| formula | symmetry | system | method | result |
|---|---|---|---|---|
| Mg₈CuAu₂ | Immm, #71 | - | r2SCAN meta-GGA | wavelength of the dip in R(λ) 700 nm; minimum reflectance of the dip 64 % |
| CuAuO₂ | I4₁22, #98 | - | r2SCAN meta-GGA | interband ε2 at 3 eV 5.0; interband ε2 at 5 eV 5.7 |
| FeNiIrZn | I-4m2, #119 | - | r2SCAN meta-GGA | mean Fe Bader volume 10.1 Å³; mean Ni Bader volume 11.5 Å³; mean Ir Bader volume 18.7 Å³; mean Zn Bader volume 10.3 Å³ |
| Sc₃Au₂In₃ | P-62m, #189 | - | r2SCAN meta-GGA | hyperbolic window width 0.00 eV; average interband dielectric loss factor ε″ over the 800–2500 nm band 42 |
| BiZr₄Te₃ | Pmmn, #59 | - | r2SCAN+rVV10 | interband ε2 at 3 eV 11; interband ε2 at 5 eV 9.0 |
| RbCuCdF₆ | Imma, #74 | - | r2SCAN meta-GGA | DOS effective mass md* of the conduction band 8.0 m_0; effective density of states in the conduction band at 300 K 5.7e+20 cm⁻³; energy offset of the next same-spin conduction band 0.44 eV; effective mass (holes) 5.2 m_0; density of states effective mass of holes 7.4 m_0; NV (300 K) 5.1e+20 cm⁻³ |
| BaRh₂Zn | R3m, #160 | - | r2SCAN meta-GGA | mean Ba Bader volume 29.2 Å³; mean Rh Bader volume 23.6 Å³; mean Zn Bader volume 16.6 Å³ |
| Li₂GaVO₄ | P-1, #2 | - | r2SCAN+U | V/N 8.9 Å³/atom |
| CdAlNpO6 | P-31c | - | r2SCAN shifted to the HSE06 gap | RI (long-wavelength limit) 2.19; ion-clamped dielectric constant 4.78; n at 589 nm 2.30; long-wavelength birefringence 0.182; birefringence at 589 nm 0.210; direct absorption edge (α = 1 μm⁻¹) 2.72 eV |
| PdAsTe | P2₁3, #198 | - | r2SCAN meta-GGA | enthalpy of formation -0.31 eV per atom |
| KZn₂(BO₃)Cl₂ | R32, #155 | - | r2SCAN meta-GGA | mean K Bader volume 22.6 Å³; mean Zn Bader volume 11.4 Å³; mean B Bader volume 1.7 Å³; mean O Bader volume 16.7 Å³; mean Cl Bader volume 37.3 Å³ |
| YbNi₄Ga | Cmmm, #65 | - | r2SCAN meta-GGA | total magnetic moment per atom 0.00 μB/atom |
| BiIn₂S₄ | P4/nnc, #126 | - | r2SCAN shifted to the HSE06 gap + spin-orbit coupling | calculated absorption threshold measured from the band-gap energy 0.25 eV; direct absorption edge (α = 10 μm⁻¹) 2.44 eV; direct contribution to the absorption coefficient at 589 nm 0.00 per μm; ideal solar conversion efficiency of a 0.5 micron thick PV cell without phonon-assisted absorption 12.4 % |
| Ca₂NiRh₃Sb₄ | P-4m2, #115 | Sb-121 Moessbauer spectrometry | r2SCAN meta-GGA | mean isomer shift δ with respect to InSb 1.69 mm/s |
| RbLuO₂ | P6₃/mmc, #194 | - | r2SCAN meta-GGA | mean Rb Bader volume 22.0 Å³; mean Lu Bader volume 12.2 Å³; mean O Bader volume 15.3 Å³ |
| BaSrZnAs₂ | Cmc2₁, #36 | - | r2SCAN+rVV10 | elastic modulus c44 22.7 GPa; elastic modulus c55 34.7 GPa; elastic modulus c66 39.0 GPa |
| bismuth sulphate | C2/c, #15 | - | r2SCAN meta-GGA | Bi 6s orbital occupancy per atom 1.9; centroid of the occupied Bi 6s PDOS (E_VBM = 0) -7.86 eV; Bi 6p orbital occupancy per atom 1.1; centroid of the occupied Bi 6p PDOS (E_VBM = 0) -5.06 eV; S 3p orbital occupancy per atom 1.2; centroid of the occupied S 3p PDOS (E_VBM = 0) -6.05 eV |
| A15 Cr₃Ge | - | - | r2SCAN meta-GGA | real permittivity ε′ at 633 nm 3.4; ε2 at 633 nm 26 |
| MgPdIn₅ | P4/mmm, #123 | - | r2SCAN meta-GGA | N_4d(EF) of Pd in states/(eV·Pd atom) 0.19; N_5s(EF) of In in states/(eV·In atom) 0.14; N_5p(EF) of In in states/(eV·In atom) 0.30 |
| MgAl₂Si₆O₁₆ | P1, #1 | - | r2SCAN meta-GGA | elastic modulus c44 34.5 GPa; elastic modulus c55 35.3 GPa; elastic modulus c66 36.0 GPa; elastic modulus c14 17.8 GPa; elastic modulus c15 8.8 GPa; elastic modulus c16 -4.2 GPa |
| Rb₂PoBr₂Cl₄ | I4/m, #87 | - | r2SCAN+rVV10 | calculated lowest direct bandgap 3.51 eV; calculated Eg (with SOC) 2.21 eV |
| Ti₄SnC₃ | P6₃/mmc, #194 | - | r2SCAN meta-GGA | N_3d(EF) of Ti in states/(eV·Ti atom) 0.56; N_5s(EF) of Sn in states/(eV·Sn atom) 0.012; N_5p(EF) of Sn in states/(eV·Sn atom) 0.11; N_2p(EF) of C in states/(eV·C atom) 0.050 |
| Sc₃SbO₇ | Cmcm, #63 | - | r2SCAN meta-GGA | principal component of the electric field gradient at the antimony site 13.3 ×10²¹ V/m²; (Vxx − Vyy)/Vzz at the Sb site 0.30; abs(CQ) for Sb 174 MHz; highest zero-field quadrupole resonance frequency of the Sb nuclei 51.3 MHz |
| K₂CrI₄ | I4/mmm, #139 | - | r2SCAN+U+rVV10 | volume-normalised absorption cross-section of a small spherical particle in water over 400–700 nm 2.1 μm²/μm³; volume-normalised absorption cross-section of a small spherical particle in water over 700–1350 nm 6.8 μm²/μm³ |